Calculated properties

CaF2 (Fm-3m), Se on F's site; r2SCAN; local magnetic moment on the Se atom in charge state +2, within its PAW sphere 0.48 μB; local magnetic moment on the Se atom in charge state 0, within its PAW sphere 0.51 μB